Simulation summary

Rb4SSe (11-20) (space group R-3m), 11.0 Å film
functional: LAK
ionization potential: 3.45 eV

MgAg2SiS4 (100) (space group I-42m), 11.0 Å film
functional: r²SCAN
ionization potential: 6.53 eV

AgTlO2 (11-20) (space group R-3m), 3.4 Å film
functional: LDA
ionization potential: 5.92 eV

CdGa2HfO6 (10-10) (space group P-3m1), 5.9 Å film
functional: r²SCAN
ionization potential: 6.06 eV

CsSnSbBr6 (11-20) (space group P312), 3.7 Å film
functional: vdW-DF-cx
ionization potential: 6.05 eV

Ac2SiBr2 (space group P-3m1), nanosheet, 2 layers
functional: HISS
ionization potential: 5.06 eV

AcPtI, nanosheet
functional: LDA
ionization potential: 4.96 eV

lithium azide (LiN3), (010) slab, 9.9 Å film
functional: optB86b-vdW
ionization potential: 6.06 eV

BiSeBr (space group P63mc), nanosheet, 3 layers
functional: r²SCAN+D3(BJ)
remark: doubtful
ionization potential: 6.76 eV

K2SrZn2S4 (space group C2/m), (010) surface, 4.0 Å film
functional: HSE
ionization potential: 5.18 eV

SiBiTe3 (space group P-31m), sheet, 2 layers
functional: HSE06+D3
ionization potential: 5.47 eV

Ba2CaB2S6 (100) (space group C2/m), 14.9 Å film
functional: LDA
ionization potential: 4.48 eV